Simulation summary

PET-MAD-S 1.6 (machine-learned potential) predicts that W2MoAl [Ama2] has a lowest optical phonon at the zone centre (negative if imaginary) of 114.2 cm⁻¹.
DFT-HSE06 predicts that hexagonal MgAg2Zn3 [P6/mmm] (in the MgPd2Zn3 lattice) has a density of states within about 0.2 eV of the Fermi level of 0.224 states/eV per atom.